Calculations on ordered In₀.₆Al₀.₄P₀.₆Sb₀.₄ (Cm, No. 8) with HSE06 yield a smallest interatomic separation of 2.382 Å.
Calculations on the (1 1 0) face of Co₂Si (dicobalt silicide) (Pnma, No. 62) (5.8 Å thin film) with r²SCAN (remark: doubtful: the average over energy may be far from the value at the Fermi level itself, and can even change the other way) yield a density of states within about 0.2 eV of the Fermi energy of 0.483 states/eV per atom.
With r²SCAN, we obtain for a neutral Sr vacancy defect (Vac_Sr) in ordered Ba₀.₅Sr₀.₅Au₂ (P6/mmm, No. 191) (24-atom cell, μ_i = μ_i(pure element)) an E_form of 3.4 eV.
With r²SCAN, we obtain for substitutional Cr on the Mg site (Cr_Mg) in MgAl₂O₄ (magnesium aluminum oxide) (I4₁/amd, No. 141) (1 out of 4) a lattice parameter a of 5.712 Å, a length of lattice vector c of 8.172 Å, an average distance from the dopant site to its 4 nearest neighbors of 1.998 Å and a lattice volume change on a per-atom basis of 1.157 %.
With B1WC, we obtain for InGa₆P₇ (R3m, No. 160) a calculated maximum bandgap in the neighbourhood of the Fermi energy of 2.108 eV and a calculated electronic gap between occupied and empty levels of 2.108 eV.
Calculations on a neutral Si interstitial in La6SiP2S3 (C2/m) (36-atom cell, from the pure elements) with r2SCAN+SOC (remark: doubtful: it includes the strain energy of another functional's geometry) yield an E_form of 1.6 eV.
With LDA, we obtain for a sheet of TiCl2 (R3m) (2 layers) an E_vac − E_CBM of 3.6 eV.
With GGA-PBEsol, we obtain for Ir₄CuGa₃ (I4/mmm, No. 139) a lowest zone-centre optic mode frequency (negative when imaginary) of 87.53 1/cm.
Calculations on Ti₃Se₂ (I4/mmm, No. 139) with HSE06+D3(BJ) yield a density of states within about 0.4 eV of the Fermi energy of 0.371 states/eV per atom.
With SG4, we obtain for the (0 0 1) face of Ta₁₀Nb (C2/m, No. 12) (14.2 Å thin film) (remark: doubtful: it includes the strain energy of another functional's geometry) an E_surf of 3.0 J/m2.
With GGA-PBEsol, we obtain for RbCo₂Se₂ (I4/mmm, No. 139) a cell volume per atom of 20 Å³/atom.
Calculations on the (1 0 1) face of Mn₂FeAl₃ (P4/mmm, No. 123) (8.1 Å thin film) with GGA-PBEsol yield an E_surf of 2.4 J/m2.